Computed values

Within PBEsol, a 2-atom Pd cluster on monolayer WSe2 (unreacted with the surface) (remark: the same calculation in r2SCAN+rVV10 missed its lab check) is found to have an energy of the heaped or upright form less the flat-lying form of 2.27 eV.
a 4-atom Pt cluster on Mo(110) (unreacted with the surface) was studied in r2SCAN+rVV10 (remark: this method missed its lab check), where its energy of the heaped or upright form less the flat-lying form equals 2.24 eV.
Mo_3/ML-MoTe₂ (ML = monolayer) (no reaction with the surface) was studied in rev-vdW-DF2 (remark: the same calculation in r2SCAN+rVV10 missed its lab check; the flat form isn't level), where its energy of the heaped or upright form less the flat-lying form equals 0.12 eV.
Within RPBE, a 4-atom Al cluster on Ru(0001), with a full layer of H in fcc hollows (unreacted with the surface) (remark: the same calculation in r2SCAN+rVV10 missed its lab check; a larger cell may hold a lower, longer shape; rests on an intact structure that is metastable against reacting with the surface) is found to have an energy of the heaped or upright form less the flat-lying form of 0.16 eV.
Within HSE06+D3(BJ)//r2SCAN+rVV10, a 4-atom Sn cluster on the hydroxylated α-Al₂O₃(0001) surface (bridging OH density 15.3 nm⁻²) (no reaction with the surface) (remark: the same calculation in r2SCAN+rVV10 missed its lab check; may include a change of the surface itself; the flat form isn't level) is found to have an energy of the heaped or upright form less the flat-lying form of -0.11 eV.
a 5-atom W cluster on bare Ti-terminated TiN(111) (no reaction with the surface) was studied in r2SCAN+rVV10 (remark: this method missed its lab check; the program warned about an electronic state; the slab's magnetism may be an artefact), where its energy of the heaped or upright form less the flat-lying form equals 1.10 eV.
Within PBEsol, Ag2 cluster adsorbed on Si(111) with 1 ML H (H to top Si atom ratio of 1:1) (no reaction with the surface) (remark: the same calculation in r2SCAN+rVV10 missed its lab check) is found to have an energy of the heaped or upright form less the flat-lying form of 0.04 eV.
Within PBEsol, Cu_4 cluster adsorbed on Pt(111) (no reaction with the surface) (remark: the same calculation in r2SCAN+rVV10 missed its lab check) is found to have an energy of the heaped or upright form less the flat-lying form of 0.83 eV.
Within PBEsol, Cu_2/ML-MoS₂ (ML = monolayer) (no reaction with the surface) (remark: the same calculation in r2SCAN+rVV10 missed its lab check) is found to have an energy of the heaped or upright form less the flat-lying form of 0.08 eV.
a 6-atom Ir cluster on single-layer hexagonal BN (no reaction with the surface) was studied in PBEsol (remark: the same calculation in r2SCAN+rVV10 missed its lab check; the flat form isn't level), where its energy of the heaped or upright form less the flat-lying form equals -2.28 eV.
Within rev-vdW-DF2, Ni_6 adsorbed on F-covered α-cristobalite SiO₂(101) (4.9 F/nm²) (no reaction with the surface) (remark: the same calculation in r2SCAN+rVV10 missed its lab check; rests on an intact structure that is metastable against reacting with the surface; the flat form isn't level) is found to have an energy of the heaped or upright form less the flat-lying form of -1.40 eV.
Within PBEsol, Cu3 cluster adsorbed on the bare (100) surface of distorted cubic TaN (no reaction with the surface) (remark: the same calculation in r2SCAN+rVV10 missed its lab check; a soft, vacancy-free slab, unlike the real crystal) is found to have an energy of the heaped or upright form less the flat-lying form of 0.55 eV.